{"formula": "amorphous In-Ga-Zn oxide (In:Ga:Zn = 10:1:1)", "case": "O atom (neighbours Ga at 1.91 Å (which has 5 O), Zn at 2.05 Å (5 O), In at 2.31 Å (6 O), In at 2.57 Å (6 O)), defect-free, quenched sample 7, rearranged to a lower form, 1 eV broadening, energy scale calibrated to ZnO's measured peak", "xc": "r²SCAN with a full core hole", "remark": "not checked against measurements; a learned potential made the glass", "O K-edge absorption cross section at the 1st of 3 peaks [Mb]": 1.32, "σ_peak (O K-edge, 2nd of 3 peaks) [Mb]": 0.80, "O K-edge absorption cross section at the 3rd of 3 peaks [Mb]": 0.42}
{"formula": "non-crystalline InGaZnO₄ formed by cooling at 270 kelvin per picosecond", "case": "O atom (neighbours Ga at 1.84 Å (which has 4 O), Zn at 1.94 Å (4 O), Zn at 1.97 Å (4 O), In at 2.52 Å (6 O)), defect-free, quenched sample 5, 1 eV broadening, energy scale calibrated to ZnO's measured peak", "xc": "r²SCAN with a full core hole", "remark": "not checked against measurements; a learned potential made the glass", "O K-edge absorption cross section at the 1st of 2 peaks [Mb]": 1.44, "σ_peak (O K-edge, 2nd of 2 peaks) [Mb]": 0.38}
{"formula": "a-In-Zn-O (cation ratio In:Zn = 5:1)", "case": "O atom (neighbours In at 2.08 Å (which has 6 O), In at 2.17 Å (6 O), In at 2.28 Å (5 O), In at 2.29 Å (6 O)), defect-free, quenched sample 7, 1 eV broadening, energy scale calibrated to ZnO's measured peak", "xc": "LAK with a full core hole on r²SCAN geometries", "remark": "not checked against measurements; a learned potential made the glass", "O K-edge absorption cross section at the 1st of 2 peaks [Mb]": 1.22, "σ_peak (O K-edge, 2nd of 2 peaks) [Mb]": 0.82}
{"formula": "amorphous In-Ga-Zn-O (In:Ga:Zn = 2:1:3)", "case": "O atom (neighbours In at 2.09 Å (which has 6 O), In at 2.13 Å (6 O), In at 2.28 Å (6 O), Zn at 2.32 Å (4 O)), defect-free, quenched sample 6, 1 eV broadening, energy scale calibrated to ZnO's measured peak", "xc": "LAK with a full core hole on r²SCAN geometries", "remark": "not checked against measurements; a learned potential made the glass", "O K-edge absorption cross section at the 1st of 2 peaks [Mb]": 0.98, "σ_peak (O K-edge, 2nd of 2 peaks) [Mb]": 0.75}
{"formula": "a-In-Ga-O (cation ratio In:Ga = 1:5)", "case": "O atom (neighbours Ga at 1.78 Å (which has 4 O), Ga at 1.79 Å (4 O); 3.26 Å from the defect) at an O vacancy (charge 0; the missing O was bonded to 1 In and 2 Ga; nearest metals Ga at 1.4 Å, In at 2.0 Å, Ga at 2.7 Å, Ga at 2.9 Å and Ga at 3.3 Å), 1 eV broadening, energy scale calibrated to ZnO's measured peak", "xc": "r²SCAN with half a core hole", "remark": "not checked against measurements; a learned potential made the glass", "O K-edge absorption cross section at the 1st of 2 peaks [Mb]": 1.02, "σ_peak (O K-edge, 2nd of 2 peaks) [Mb]": 0.50}
{"formula": "a-In-Ga-O (cation ratio In:Ga = 1:1)", "case": "O atom (neighbours Ga at 1.88 Å (which has 4 O), In at 2.08 Å (5 O), In at 2.18 Å (5 O)), defect-free, quenched sample 6, 1 eV broadening, energy scale calibrated to ZnO's measured peak", "xc": "LAK with a full core hole on r²SCAN geometries", "remark": "not checked against measurements; a learned potential made the glass", "O K-edge absorption cross section at the 1st of 2 peaks [Mb]": 1.42, "σ_peak (O K-edge, 2nd of 2 peaks) [Mb]": 0.79}